crystal	symmetry	functional	formation energy [eV/atom]
NaAgUSe3	Cmcm	r2SCAN+rVV10	-1.16
AuLaO	P4/nmm, tetragonal	r²SCAN	-2.40
PaGdO₄	R3̄m, rhombohedral	r²SCAN	-3.97
Ga₃Pd₂Ca₂	C2/m, monoclinic	r²SCAN	-0.72
Na3UNp2S6	C2/m	r²SCAN	-1.87
NpSrNa₂Br₈	P2/m, monoclinic	r2SCAN+rVV10	-1.83
Sc5Sn3	I4/mcm	r²SCAN	-0.72
Ni₄NbP₂	P4₂/mnm, tetragonal	r²SCAN	-0.66
Pu₃BaRb₂O₁₂	R3̄m, rhombohedral	r²SCAN	-2.58
Mo₈V₃	C2/m, monoclinic	r²SCAN	-0.11
Cu₃Ti₂Zr₃	Immm, orthorhombic	r²SCAN	-0.07
TiCuLaBaO₆	Pmma, orthorhombic	r²SCAN	-2.81
ordered Ni₃Sb₀.₅As₀.₅	P4/mmm, tetragonal	r²SCAN	-0.09
NbAuZn4	P6/mmm	r²SCAN	-0.13
PuPaCdO₆	P4₂nm, tetragonal	r2SCAN+U	-2.98
Pa₄K₃O₁₂	Im3̄m, cubic	r²SCAN	-3.30
Mg2ZrRh	I4/mmm	r²SCAN	-0.38
InSn2Sb3	I4/mmm	r2SCAN+rVV10	-0.02
Rb2NbF6	P-3m1	r²SCAN	-3.27
Na2MnGeCl6	R3	r2SCAN+U	-1.56
Ca2YAl9	R-3m	r²SCAN	-0.30
CrInAc₂S₆	P2₁/c, monoclinic	r²SCAN	-1.72
V₁₀Ge₇	P3̄1m, trigonal	r²SCAN	-0.37
Ca16Mg12Zn	Cm	r²SCAN	-0.04